First-principles data

Within DFT (r2SCAN), hexagonal TlPdF3 (thallium palladium fluoride) [P63/mmc] is found to have a density of 7.34 g/cm³, an energy above competing phases of 58 meV/atom and a cohesive energy of 3.38 eV/atom. In experiments on TlPdF3 (perovskite, Pm-3m), the density is 7.67 g/cm³ (X-ray).
Within r2SCAN+U, orthorhombic MnFeSiO4 [Ima2] is found to have a density of 4.59 g/cm³ and an energy above competing phases of 39 meV/atom. When MnFeSiO4 (olivine, Pnma) is measured, the density is 4.1 g/cm³ (printed as specific gravity).
Within r2SCAN+rVV10, Sb2O(SO4)2 [C2] is found to have a density of 3.57 g/cm³ and a cohesive energy of 4.24 eV/atom.
tetragonal RhZnGe (rhodium zinc germanide) [P4/nmm] was studied in DFT (r2SCAN), where its density equals 8.50 g/cm³, its energy above competing phases equals 45 meV/atom and its states at Fermi level equals 0.39 per eV per atom.
LiFeO(PO4) [Cmme] was studied in r2SCAN+U, where its density equals 3.38 g/cm³, its energy above competing phases equals 184 meV/atom and its states at Fermi level equals 0.19 per eV per atom.
tetragonal copper(II) metaarsenite [P42/mbc] was studied in DFT (r2SCAN), where its density equals 4.41 g/cm³, its energy above competing phases equals -7 meV/atom and its cohesive energy equals 4.13 eV/atom. Experiment gives it a density of 4.49 g/cm³ (trippkeite, single crystal).
Within r2SCAN+rVV10, Ni(NH3)2I2 [P2/m] is found to have a density of 3.76 g/cm³, an energy above competing phases of -22 meV/atom and a cohesive energy of 3.31 eV/atom.
Within DFT (r2SCAN), orthorhombic SrCaY2O5 (strontium calcium yttrium oxide) [Cmcm] is found to have a density of 4.82 g/cm³, an energy above competing phases of 25 meV/atom and a cohesive energy of 6.44 eV/atom.